First-principles data

HSE06 on r2SCAN geometries run on a-In-Zn-O (cation ratio In:Zn = 1:5), Zn atom (bonded to 4 O; 3.90 Å from the defect) at interstitial H (charge -1; as a hydroxyl; nearest metals Zn at 2.4 Å, Zn at 2.4 Å, Zn at 2.7 Å, Zn at 2.7 Å and Zn at 3.0 Å) (remark: such values missed their lab check; a learned potential made the glass; it may ionize in a larger cell; metals trap two of the electrons, and in HSE06 such forms are almost never as stable as charge +1; includes a lasting rearrangement of the glass) finished: ⁶⁷Zn quadrupolar coupling constant C_Q = 19.9 MHz
r²SCAN run on amorphous In-Ga-Zn oxide (In:Ga:Zn = 3:1:2), Zn atom (bonded to 4 O; 3.22 Å from the defect) at interstitial H (charge +1; as a hydroxyl; nearest metals In at 2.4 Å, In at 2.4 Å, Ga at 2.4 Å, Zn at 2.6 Å and Zn at 3.2 Å) (remark: such values missed their lab check; a learned potential made the glass) finished: ⁶⁷Zn quadrupolar coupling constant C_Q = -22.0 MHz, η_Q = 0.51
r²SCAN run on a-In-Zn-O (cation ratio In:Zn = 5:1), Zn atom (bonded to 5 O; 2.94 Å from the defect) at an O vacancy holding one H (charge +1; as H on metal; the missing O was bonded to 3 In; nearest metals In at 2.0 Å, In at 2.3 Å, In at 2.3 Å, Zn at 3.0 Å and In at 3.4 Å) (remark: such values missed their lab check; a learned potential made the glass) finished: ⁶⁷Zn quadrupolar coupling constant C_Q = 13.3 MHz, η_Q = 0.78
r²SCAN run on a-In-Zn-O (cation ratio In:Zn = 1:3), Zn atom (neighbours O at 1.99, 2.01 and 2.06 Å; H at 1.56 Å; nearest metal Zn at 2.88 Å; 1.56 Å from the defect) at interstitial H (charge -1; as H on metal; nearest metals Zn at 1.6 Å, Zn at 2.4 Å, Zn at 2.4 Å, Zn at 2.7 Å and Zn at 3.2 Å) (remark: such values missed their lab check; a learned potential made the glass; usually not the lowest form at this charge; includes a lasting rearrangement of the glass) finished: ⁶⁷Zn quadrupolar coupling constant C_Q = -26.4 MHz, η_Q = 0.72